First-principles data

zirconium mononitride (Fm$\bar{3}$m), one excess Sn atom, on a N site, having kicked out the N atom
functional: r²SCAN
q$_{Bader}$(Sn): -0.66 e
local magnetic moment on Sn: 0 μB
relaxation volume ΔV$_{rel}$: 32.3 Å3
d$_{min}$(Sn-N): 2.02 Å
d$_{min}$(Sn-Zr): 2.52 Å

Mo2C (Pbcn), Re migration by the vacancy mechanism, on Mo's site, paired with a vacancy of Mo, axes a < c < b
functional: optB86b-vdW on r²SCAN geometries
remark: not checked against measurements; activation energies built on it missed their lab check
in-plane migration barrier, (010) plane: 2.77 eV
upper bound on the 3D migration barrier: 3.13 eV
maximum saddle-point energy of the dopant-moving jumps, with the lowest dopant–vacancy pair as zero: 2.77 eV

α-aluminium oxide (R$\bar{3}$c), carbon substituting for oxygen next to carbon substituting for oxygen ($\mathrm{C_{O}}$–$\mathrm{C_{O}}$), lowest-energy configuration for each charge state
functional: HSE
remark: not checked against measurements
(0/+) defect level above the top of the valence band: 4.11 eV
pressure coefficient of the (+1/0) transition level relative to the valence band maximum: -7 meV/GPa
pressure derivative of the (+1/0) level depth below the conduction-band minimum: 58 meV/GPa

splitting of Ge(OH)F$_{2}$-OSiH$_{3}$ (model cluster for the oxide of SiGe) at its Ge–O bond by HF together with H$_{3}$O⁺ in aqueous medium, associative mechanism, 3 additional explicit waters, preformed etchant complex at 1 mol/L
functional: PBE0-D3(BJ)/SMD//B3LYP-D4
remark: this method missed its lab check
ΔG(separated reactants → reactant complex) at 25 °C: 25.0 kJ mol⁻¹
relative Gibbs energy of intermediate 1 (adduct, 25 °C, separated reactants = 0): 10.0 kJ mol⁻¹
G(TS2) − G(separated reactants) for the Ge–O bond-forming and H-transfer step at 25 °C: 32.5 kJ mol⁻¹
Gibbs free energy change from the separated reactants to the second intermediate, an adduct, at 25 °C: -1.0 kJ mol⁻¹
G(INT3, adduct) − G(separated reactants) at 25 °C: 7.6 kJ mol⁻¹
relative Gibbs energy of TS4 (Ge-O bond breaking, 25 °C, separated reactants set to zero): 37.7 kJ mol⁻¹

amorphous In-Ga-Zn-O (In:Ga:Zn = 1:3:2), Zn atom (bonded to 4 O; 3.92 Å from the defect) (the higher in coupling of 2 such) at an O vacancy holding one H (charge +1; as H on metal; the missing O was bonded to 1 Ga and 3 Zn; nearest metals Zn at 1.9 Å, Zn at 1.9 Å, Ga at 2.4 Å, Zn at 3.0 Å and Ga at 3.4 Å)
functional: HSE06 on r²SCAN geometries
remark: such values missed their lab check; a learned potential made the glass
C_Q (e²qQ/h) of ⁶⁷Zn: -13.2 MHz

amorphous In-Ga-Zn-O (In:Ga:Zn = 2:3:1), In atom (bonded to 6 O at 2.08 to 2.35 Å), undefected host, quenched structure no. 3
functional: HSE06 on r²SCAN geometries
remark: such values missed their lab check, which had only other elements; a learned potential made the glass
¹¹⁵In nuclear quadrupole coupling constant (C_Q): 206 MHz

antipolar Pbca phase of HfO$_{2}$ with 6.25% Ti substitution on the cation sublattice, film constrained in plane to the (111) net of the polar phase, biaxially strained by -2%, own lowest-energy orientation, alloy modeled by one Hf$_{30}$Ti$_{2}$O$_{64}$ SQS
functional: DFT-LDA
remark: not checked against measurements
energy difference from the polar Pca2_1 film, E − E$_{film}$(Pca2_1): -25.5 meV per formula unit

bare, distorted (100) surface of cubic TaN, surface Ta atom (bonded to 5 N, and to Cl of the adsorbate; 0.6 Å below the adsorbate-free surface's top heavy atom; one of 3 alike) beside reacted InCl3 (split into Cl2In (on Ta) and Cl (on Ta)), surface coverage 0.65 nm⁻²
functional: PBEsol ΔSCF on r²SCAN+rVV10 geometries
remark: its lab check passed, but had no case like this; the thin slab distorts; the surface is metastable, as it has a lower form; the slab is probably too thin, so it may be 0.4 eV off; its calibration, in a metal, may not carry over; other products may be lower
Ta 4f7/2 core-level binding energy (CLBE, Fermi-level reference, aligned to one measured peak): 23.89 eV

am-Ga$_{2}$O$_{3}$, O atom (neighbours Ga at 1.81 Å (which has 4 O), Ga at 1.94 Å (6 O), Ga at 2.00 Å (6 O)), quenched sample no. 5, free of defects, convolved with a 1 eV broadening function, energies calibrated on the observed peak of ZnO
functional: LAK with a full core hole on r²SCAN geometries
remark: not checked against measurements; a learned potential made the glass
absolute height of the 1st of 3 peaks in the oxygen K-edge absorption spectrum: 0.87 Mb
σ$_{peak}$ (O K-edge, 2nd of 3 peaks): 1.04 Mb
O K-edge XAS peak height (absolute cross section, 3rd of 3 peaks): 0.43 Mb

carbon (Fd$\bar{3}$m), substitutional aluminum atom next to a substitutional nitrogen atom ($\mathrm{Al_{C}}$–$\mathrm{N_{C}}$), charge -2, atom: C with 3 C at 1.51 to 1.52 Å and 1 Al at 1.87 Å, 1.9 Å from the defect
functional: HSE06 ΔSCF on r²SCAN geometries
remark: such values missed their lab check; one k-point can split like atoms by about 0.3 eV
ΔBE(C 1s) vs. defect-free bulk: -3.92 eV

splitting of surface-bound TaBr$_{5}$ into adsorbed TaBr$_{4}$ and one bromine adatom on the silicon-terminated (10$\bar{1}$2) face of TaSi$_{2}$ precovered with 7.9 chlorine atoms per square nanometer, surface cell area 1.53 nm²
functional: harmonic transition-state theory on r²SCAN+rVV10//rev-vdW-DF2
remark: the same calculation in rev-vdW-DF2 missed its lab check on clean surfaces' barriers; the surface itself rearranges; the layer rearranges into a lower form than its reference; counts from the reactant's rearranged layer; the top may be too high, as its layer is in a higher form than the reactant's; may include a further rebuilding of the surface; may be too fast, as any rise to the separated fragments isn't counted
log10 of the forward rate constant in s⁻¹ at 200 °C: -0.6
log10 of the forward rate constant in s⁻¹ at 300 °C: 1.7
log10 of the forward rate constant in s⁻¹ at 400 °C: 3.4

H/Si(100)-(2×1) with H-Si-Si-H dimers, etch step (*Si)2(*SiH)SiBr + Br2(g) → (*Si)2SiBr2 + *SiHBr (Br2 breaking the Si-Si dimer bond), 1.18 nm² surface cell
functional: HSE06-D3(BJ)//r²SCAN+rVV10
remark: not checked against measurements
adsorption energy E$_{ads}$ before reaction (negative = exothermic): -0.44 eV

a-Ga-Zn-O (cation ratio Ga:Zn = 1:2), Zn atom (bonded to 3 O; 3.89 Å from the defect) at an O vacancy (charge 0; the missing O was bonded to 1 Ga and 3 Zn; nearest metals Zn at 1.6 Å, Zn at 1.7 Å, Ga at 1.8 Å, Zn at 2.3 Å and Zn at 3.5 Å)
functional: r²SCAN
remark: such values missed their lab check; a learned potential made the glass
C_Q (e²qQ/h) of ⁶⁷Zn: 46.4 MHz
quadrupole asymmetry parameter η: 0.45

titanium trialuminide (I4/mmm), suspended 1.02 nm diameter [100]-oriented nanowire, tI8 D0₂₂ lattice, 20 atoms per period, as Al$_{15}$Ti$_{5}$, at 300 K, current parallel to the wire
functional: RPBE on rescaled r²SCAN geometries
remark: not checked against measurements; functionals differ widely on its moments
ballistic conductance G$_{b}$ with E$_{F}$ shifted by -0.2 eV: 5.70 G₀
ballistic conductance G$_{b}$ with E$_{F}$ shifted by -0.1 eV: 4.53 G₀
ballistic conductance G$_{b}$ with E$_{F}$ shifted by +0.1 eV: 4.23 G₀
ballistic conductance G$_{b}$ with E$_{F}$ shifted by +0.2 eV: 5.78 G₀

atomic Cl adsorbate on Si-terminated Mo$_{3}$Si(110) with a preadsorbed Si density of 17.7 per nm², surface cell area 1.35 nm²
functional: optB88-vdW//rev-vdW-DF2
remark: the same calculation in rev-vdW-DF2 missed its lab check on clean surfaces; the search may have missed a lower arrangement of the layer
E$_{ads}$ (negative if bound): -3.52 eV
adsorption energy penalty vs. the clean surface (positive = weaker binding): -0.20 eV

pristine MgO(100), etch step CCl4(g) → CCl3 (on 2 Mg) + Cl (on 2 Mg), where the CCl3 is held only through its Cl, with no bond from its C to the surface (CCl4 breaking its C-Cl bond), 1.41 nm² surface cell
functional: HSE06-D3(BJ)//r²SCAN+rVV10
remark: not checked against measurements; a far lower form of the product probably exists
product energy relative to the separated reactants: 0.85 eV

the reaction 5 Ti(CH3CH(CH3)O)4(g) + 3 SiH3N(CH3)2(g) → Ti5Si3(s) + 20 CH3C(CH3)O(g) + 3 CH3NCH2(g) + 16 H2(g)
functional: ωB97M-V with measured sublimation enthalpies and rev-vdW-DF2's formation energy of the solid
remark: this method missed its lab check
ΔH$_{rxn}$(298 K): 27.64 eV

CH$_{2}$C(ads) → CHC(ads) + H(ads) on NiSi(010) (Ni/Si termination, b < a < c)
functional: harmonic transition-state theory on r²SCAN+rVV10//rev-vdW-DF2
remark: the same calculation in rev-vdW-DF2 missed its lab check on barriers
log10 of the forward rate constant in s⁻¹ at 200 °C: -0.8
log10 of the forward rate constant in s⁻¹ at 300 °C: 1.7
log10 of the forward rate constant in s⁻¹ at 400 °C: 3.4
log10 k$_{b}$ (s⁻¹ per site, unit coverages) at 300 °C: 6.2

amorphous In-Ga-Zn-O (In:Ga:Zn = 3:2:1), O atom (bonded to 2 In and 1 Ga; to 1 In and 2 Ga without the defect; 2.79 Å from the defect) at interstitial H (charge +1; as a hydroxyl; nearest metals In at 2.6 Å, In at 2.7 Å, In at 2.7 Å, Ga at 2.8 Å and In at 3.0 Å)
functional: HSE06 on r²SCAN geometries
remark: such values missed their lab check; a learned potential made the glass
C_Q (e²qQ/h) of ¹⁷O: 5.11 MHz

ZrO$_{2}$:Sn (Pca2₁, Sn on 6.25% of cation sites), (001) film biaxially strained by -2%, one Zr$_{30}$Sn$_{2}$O$_{64}$ SQS, P reversal in 32 f.u., lowest path found, path unconstrained
functional: HSE06 on r²SCAN+rVV10 geometries
calculated energy band gap (at the transition state): 5.45 eV

a-Ga-Zn-O (cation ratio Ga:Zn = 1:5), O atom (bonded to 4 Zn; 3.28 Å from the defect) at interstitial H (charge -1; as H on metal; nearest metals Zn at 1.7 Å, Ga at 1.8 Å, Zn at 2.2 Å, Zn at 3.0 Å and Zn at 3.1 Å)
functional: r²SCAN
remark: such values missed their lab check; a learned potential made the glass; usually not the lowest form at this charge; the sign means little, as η is near 1
C_Q (e²qQ/h) of ¹⁷O: -2.09 MHz
quadrupole asymmetry parameter η: 0.95

Se diffusion along the coincidence interface of Rh(111) with Al-terminated α-Al2O3(0001), matched at 3:1 surface cells, rotated by 30°, Al2O3 strained by -2.2% and -2.2%
functional: GGA-PBEsol
remark: the same calculation in r2SCAN missed its lab check; an idealized interface; the cell's two interfaces act on each other across the thin layer
Q = E$_{f}$ + E$_{m}$ along [$\bar{1}$01] (E$_{f}$ = 0 if no defect must form): 1.98 eV
Q = E$_{f}$ + E$_{m}$ along [1$\bar{2}$1] (E$_{f}$ = 0 if no defect must form): 1.98 eV
change in diffusion activation energy from bulk to boundary (direction of lowest activation energy): -1.04 eV
activation enthalpy of s·δ·D$_{gb}$ relative to volume diffusion, lowest-energy direction: -1.99 eV

interstitial O near the interface of SiO2 on 4H-SiC(1-100), 0.0 Å into the 4H-SiC from interface 2, bonded to 1 C + 1 Si at charge +1, bonded to 2 Si at charge -2
functional: TASK
remark: one site in one model; a metastable level in HSE06; its rebonding leaves an atom further out short of a bond; its depth differs with its charge; the same calculation in HSE06 missed its lab check
0/-1 CTL referenced to the 4H-SiC VBM: 1.63 eV

amorphous In-Ga-Zn-O (In:Ga:Zn = 1:2:1), O atom (bonded to 2 In and 2 Ga at 1.83 to 2.50 Å), undefected host, quenched structure no. 7
functional: HSE06 on r²SCAN geometries
remark: such values missed their lab check; a learned potential made the glass
C_Q (e²qQ/h) of ¹⁷O: -3.46 MHz